Calculated properties

According to r2SCAN+rVV10, Na2PtS3 (C2/m) has a density of 4.95 g/cm³, an energy above competing phases of -13 meV/atom and a cohesive energy of 3.82 eV/atom. At the r2SCAN+rVV10 level, sodium barium oxide (NaBa₂O) (Cmme) shows a density of 2.93 g/cm³, an energy above competing phases of -7 meV/atom, a cohesive energy of 3.54 eV/atom and a states at Fermi level of 0.49 per eV per atom. At the r2SCAN+rVV10 level, Zr3ZnN (Cmcm) shows a density of 6.91 g/cm³, an energy above competing phases of -54 meV/atom, a cohesive energy of 5.93 eV/atom and a states at Fermi level of 0.67 per eV per atom. At the r²SCAN level, Ag5Zn4 (I4/mmm) shows a density of 9.33 g/cm³, an energy above competing phases of 28 meV/atom, a cohesive energy of 2.26 eV/atom and a states at Fermi level of 0.25 per eV per atom. At the r²SCAN level, BaGeMg₃N₄ (P1̄) shows a density of 4.60 g/cm³, an energy above competing phases of -51 meV/atom and a cohesive energy of 4.23 eV/atom. Measurements on MgIn2S4 (Fd-3m) find a density of 4.132 g/cm³ (spinel, X-ray density). At the r2SCAN+rVV10 level, spinel magnesium indium sulfide shows a density of 4.07 g/cm³, an energy above competing phases of -10 meV/atom and a cohesive energy of 3.83 eV/atom. According to r²SCAN, B₂CaO₆Ti (R3̄) has a density of 3.27 g/cm³, an energy above competing phases of 7 meV/atom and a cohesive energy of 6.66 eV/atom. At the r2SCAN+rVV10 level, B₃Ca₅FO₉ (Cm) shows a density of 2.94 g/cm³, an energy above competing phases of 13 meV/atom and a cohesive energy of 6.41 eV/atom. At the r2SCAN+rVV10 level, AsCd₂ISb₂ (C2/c) shows a density of 6.06 g/cm³, an energy above competing phases of 10 meV/atom and a cohesive energy of 2.35 eV/atom. At the GGA-PBEsol level, scandium rhodium germanide (Sc₂Rh₃Ge₅) (C2/c) shows a density of 7.62 g/cm³, an energy above competing phases of 83 meV/atom and a states at Fermi level of 0.48 per eV per atom. According to r2SCAN+rVV10, La₄Pt₂Bi intermetallic (I4̄2d) has a density of 9.16 g/cm³, an energy above competing phases of 92 meV/atom, a cohesive energy of 5.55 eV/atom and a states at Fermi level of 1.03 per eV per atom. At the r²SCAN level, scandium copper selenide (Sc₂CuSe) (Cmcm) shows a density of 5.05 g/cm³, an energy above competing phases of 19 meV/atom, a cohesive energy of 4.65 eV/atom and a states at Fermi level of 0.54 per eV per atom. According to r2SCAN+rVV10, Bi₂S₂Se (R3̄m) has a density of 6.85 g/cm³, an energy above competing phases of 42 meV/atom and a cohesive energy of 3.18 eV/atom. According to r2SCAN+rVV10, Cl₃Nd₅O₁₀Te₂ (C2/m) has a density of 5.71 g/cm³ and an energy above competing phases of 3 meV/atom. According to r2SCAN+rVV10, lithium zirconium antimonide (LiZr₂Sb₃) (P4̄m2) has a density of 6.75 g/cm³, an energy above competing phases of 117 meV/atom, a cohesive energy of 4.30 eV/atom and a states at Fermi level of 0.33 per eV per atom. At the r²SCAN level, SrLa3Te4 (Cmmm) shows a density of 6.04 g/cm³, an energy above competing phases of 26 meV/atom and a states at Fermi level of 0.56 per eV per atom.